First-principles data

[PBEsol ΔSCF on r²SCAN+rVV10 geometries] hydroxyl-terminated α-Al2O3(0001) at a bridging OH coverage of 15.3 nm⁻², C atom (bonded to 2 F, and to O of the surface) of intact adsorbed CF2, coverage 0.73 per nm² (remark: its lab check passed, but had no case like this): core-level C 1s binding energy (from the vacuum level of the adsorbate-free surface, calibrated to one measured line) = 293.08 eV
[r²SCAN+rVV10] hydroxylated α-cristobalite SiO2(101) (single silanols, 4.9 OH/nm²), Sn atom (in C6H17N3Sn; bonded to 3 N, and to O of the surface) of the adsorbed product of the step O-Sn(NMe2)3* + H → O-Sn(NMe2)2(NMeCH2)* + H2 (earlier: Sn(NMe2)4 binds at O-H and loses NMe2 as HNMe2), coverage 0.61 per nm² (remark: the product may have lower forms): shortest bond length Sn-N = 2.03 Å, longest bond length Sn-N = 2.06 Å, bond length Sn-O (to the surface) = 1.95 Å, height above the adsorbate-free surface's top heavy atom = 1.5 Å
[scalar-relativistic CCSD(T)] Se–Sb pair (neutral atoms, isolated), lowest electronic state found, relative to the separate atoms (remark: not checked against measurements): interaction energy (2.2 Å apart) = -2.623 eV
[r²SCAN+rVV10] clean molybdenum (110) surface, reaction [C6H5N]H* + GaMe3 → [C6H5N]GaMe2* + CH4 (GaMe3 = trimethylgallium) at a full inhibitor layer of aniline (bound by aniline → C6H6N* + ½ H2; 2.6 per nm²), 1.54 nm² cell: Bader charge of the reacting N atom at the transition state = -1.31 e, Bader charge of the reacting H atom at the transition state = 0.33 e, Bader charge of the reacting Ga atom at the transition state = 1.40 e, Bader charge of the reacting C atom at the transition state = -0.40 e
[one-shot HSE06 on r²SCAN+rVV10 orbitals and geometries] unsupported 8-cation-layer (011) slab cleaved from ferroelectric o-ZrO2 (Pca21), polar axis c, with 1 × (O replaced by N on the positive face and H⁺ added on the negative face) per 38 Å² cell (remark: not checked against measurements; rough, as the bare film leaves this phase): energy change from the bare film (per pair of charges put on the faces, taking up NH3 and giving off H2O, negative if favorable) = 2.390 eV
[optB88-vdW//rev-vdW-DF2] CuI adsorbed on Al-terminated θ-CuAl2(001) precovered with 10.9 Al per nm², 1.46 nm² cell (remark: the same calculation in rev-vdW-DF2 missed its lab check on clean surfaces; an adsorbed state may be short-lived; it may split as it lands): adsorption energy (negative if bound) = -3.58 eV, change in adsorption energy from the clean surface (positive if weaker) = -0.39 eV
[HSE06 on r²SCAN geometries] low-density amorphous structure of InGaZnO4 at 5.24 grams per cubic centimetre, O atom (bonded to 1 Ga and 3 Zn; 2.87 Å from the defect) at an O vacancy holding one H (charge -1; as H on metal; the missing O was bonded to 1 In, 1 Ga and 1 Zn; nearest metals Ga at 1.8 Å, Zn at 2.1 Å, In at 2.3 Å, Zn at 2.9 Å and Zn at 3.2 Å) (remark: such values missed their lab check; a learned potential made the glass; it may ionize in a larger cell; metals trap two of the electrons, and in HSE06 such forms are almost never as stable as charge +1): quadrupole coupling C_Q of ¹⁷O = -2.75 MHz
[rev-vdW-DF2] supported Mo_5 cluster on bare GaN(10-10), lowest form found, unreacted with the surface (remark: the same calculation in r2SCAN+rVV10 missed its lab check): binding energy per atom against isolated adatoms (positive if bound) = 1.50 eV, energy per atom relative to the bulk metal = 1.92 eV, binding energy per atom against free atoms (positive if bound) = 4.83 eV